Simulation summary

1. YScAl6 (P-6m2): r²SCAN ρλ along the worst axis 18.8 ×10⁻¹⁶ Ω m²